crystal  system  functional  remark  initial-state part of the Ge 2p shift (relative to the same atom without the defect) [eV]  final-state (screening) part of the Ge 2p shift (relative to the same atom without the defect) [eV]
epi-Si₀.₅Ge₀.₅ on (001) Si with no strain relaxation  Ge atom (bonded to 2 Si at 2.42 Å and 1 Ge at 2.52 Å; 2.1 Å from the defect's centre; 0.8 Å into the Si0.5Ge0.5 from the interface) at a Ge vacancy (charge -1; spin moment 1 μB; 2.1 Å into the Si0.5Ge0.5 from the interface) in a stack  PBEsol ΔSCF on HSE06 geometries  atoms' shifts narrowly missed their lab check; one small model of the interface  -0.55  -0.20